Computed values

At the LDA level, Y6Ga6Se2S [C2/m, #12] (remark: doubtful: it includes the strain energy of another functional's geometry) shows a mixing energy relative to Y2Ga2Se and Y2Ga2S in the R-3m structure of 3.941 meV per atom.